Simulation summary

CeMnSi (P4/nmm)
functional: r2SCAN meta-GGA
compression modulus: 62 GPa

SnSiSe$_3$ (P$\bar{3}$1m)
functional: r²SCAN+rVV10
reflectivity (450 nm): 31 %
reflectivity (550 nm): 34 %
reflectivity (633 nm): 32 %
reflectivity (650 nm): 31 %

BiGaTe2 (R-3m)
functional: HSE06 hybrid DFT
calculated min. direct gap: 0.36 eV
calculated band gap in the presence of spin-orbit coupling: 0.00 eV

InPd$_2$ (Pnma)
functional: r2SCAN meta-GGA
N_4d(E$_F$) of Pd in states/(eV·Pd atom): 0.29
N_5s(E$_F$) of In in states/(eV·In atom): 0.093
N_5p(E$_F$) of In in states/(eV·In atom): 0.40

Sn$_2$Zn$_3$Au$_2$ (P6$_3$/mmc), 119Sn Mössbauer spectrum
functional: r2SCAN meta-GGA
Sn isomer shift relative to CaSnO$_3$ or SnO$_2$: 2.37 mm/s
Mössbauer quadrupole splitting of tin: -0.09 mm/s
EFG tensor eigenvalue V$_{zz}$ for Sn: 1.13 ×10²¹ V/m²
asymmetry parameter η of the Sn EFG tensor: 0.00

Pt$_4$NiSr$_2$Si$_3$ (P$\bar{4}$m2)
functional: r2SCAN meta-GGA
N(E$_F$) including spin-orbit coupling: 0.53 per eV per atom

Rh$_3$Mg$_2$Ge$_2$ (R3m)
functional: r2SCAN meta-GGA
shear modulus μ: 55.8 GPa
E: 148 GPa
Poisson's ratio: 0.32
mass density: 7.73 g/cm3
bulk modulus (K): 138 GPa
universal anisotropy: 0.14

Rb4SrNp3O12 (Im-3m)
functional: r²SCAN+U
E$_f$: -2.83 eV/atom

TiCu$_3$NaS$_4$ (P$\bar{4}$3m)
functional: r2SCAN meta-GGA
Bader volume averaged over Na sites: 9.4 Å^3
Bader volume averaged over Cu sites: 15.1 Å^3
Bader volume averaged over Ti sites: 9.2 Å^3
Bader volume averaged over S sites: 28.3 Å^3

CuFrCl$_4$ (C2/c)
functional: r²SCAN+rVV10
m$_e$*: 1.50 m₀

PtCdSn (R-3m)
functional: r2SCAN meta-GGA
shortest Pt–Sn distance: 2.69 Å
shortest Pt–Cd distance: 2.81 Å

Rh$_4$WMg$_3$ (I4/mmm)
functional: r2SCAN meta-GGA
Bader volume averaged over Mg sites: 5.0 Å^3
Bader volume averaged over W sites: 14.9 Å^3
Bader volume averaged over Rh sites: 21.9 Å^3

MoKCsSe$_4$ (P2$_1$/m)
functional: r²SCAN + SOC
hole-band spin splitting: 0.00 meV
linear spin-splitting coefficient for holes: 0.00 eV Å
spin splitting Δ$_{CB}$: 0.00 meV
k-linear conduction-band spin-splitting coefficient: 0.00 eV Å

SnZn$_3$Nb$_{12}$ (Pmmm)
functional: r2SCAN meta-GGA
plasma energy ħω_p: 3.09 eV
RMS Fermi velocity: 2.50 ×10⁵ m/s
ρλ: 14.2 ×10⁻¹⁶ Ω m²
ħω_p,min: 2.73 eV
Drude plasma energy (maximum over directions): 3.26 eV
product of resistivity and electron mean free path along the most favourable axis: 13.4 ×10⁻¹⁶ Ω m²

NbLaBa$_2$O$_6$ (C2/m)
functional: r2SCAN meta-GGA
E(VB) − E(VB−1): 0.04 eV

Ca3Pd4Bi2As2 (P-3m1)
functional: r2SCAN meta-GGA
N_3d(E$_F$) of Ca in states/(eV·Ca atom): 0.15
N_4d(E$_F$) of Pd in states/(eV·Pd atom): 0.15
N_6s(E$_F$) of Bi in states/(eV·Bi atom): 0.016
N_6p(E$_F$) of Bi in states/(eV·Bi atom): 0.54
N_4s(E$_F$) of As in states/(eV·As atom): 0.009
N_4p(E$_F$) of As in states/(eV·As atom): 0.22

MoNi$_3$Te$_4$ (P$\bar{4}$3m)
functional: r2SCAN meta-GGA
imaginary dielectric function ε$_2$ (interband only) at 3 eV: 10
imaginary dielectric function ε$_2$ (interband only) at 5 eV: 9.6

NbCoLaCaO$_6$ (Pc)
functional: r²SCAN+U shifted to the HSE06 gap
589 nm refractive index for polarization 20° off the c-axis: 2.20
RI at 589 nm (vibration direction 15° from a): 2.22
index of refraction along b at a wavelength of 589 nm: 2.23

Mg$_3$YP$_3$ (P6$_3$/mmc)
functional: HSE06 hybrid DFT
calculated min. direct gap: 2.28 eV
calculated band gap in the presence of spin-orbit coupling: 1.44 eV

C12H16N2O6S2 (P21/c)
functional: r²SCAN+rVV10
volume: 9.8 Å3/atom

La2Zn5Si3 (P-4m2)
functional: r2SCAN meta-GGA
imaginary dielectric function ε$_2$ (interband only) at 0.5 eV: 96
imaginary dielectric function ε$_2$ (interband only) at 0.75 eV: 65
imaginary dielectric function ε$_2$ (interband only) at 1 eV: 44
imaginary dielectric function ε$_2$ (interband only) at 1.25 eV: 45
imaginary dielectric function ε$_2$ (interband only) at 1.5 eV: 35
imaginary dielectric function ε$_2$ (interband only) at 2 eV: 28

MgZr2Ir2 (Immm)
functional: r2SCAN meta-GGA
imaginary dielectric function ε$_2$ (interband only) at 0.5 eV: 46
imaginary dielectric function ε$_2$ (interband only) at 0.75 eV: 29
imaginary dielectric function ε$_2$ (interband only) at 1 eV: 24
imaginary dielectric function ε$_2$ (interband only) at 1.25 eV: 29
imaginary dielectric function ε$_2$ (interband only) at 1.5 eV: 24
imaginary dielectric function ε$_2$ (interband only) at 2 eV: 14

tetragonal ZrF$_4$
functional: r2SCAN meta-GGA
linear pressure coefficient of E$_g$: 16.2 meV/GPa
calculated ∂E$_g$/∂(ln V): -1.72 eV
calculated hydrostatic deformation potential of the lowest direct gap (dE/d ln V): -1.73 eV
bulk modulus (K): 106 GPa

CrBaCsO$_4$ (P2$_1$/m)
functional: r²SCAN+U
EFG tensor eigenvalue V$_{zz}$ for Cs: 4.91 ×10²¹ V/m²
asymmetry parameter η of the Cs EFG tensor: 0.55
magnitude of e²qQ/h at the Cs site: 0.408 MHz
position of the highest-frequency peak in the cesium NQR spectrum: 0.085 MHz
EFG tensor eigenvalue V$_{zz}$ for Ba: -6.35 ×10²¹ V/m²
asymmetry parameter η of the Ba EFG tensor: 0.56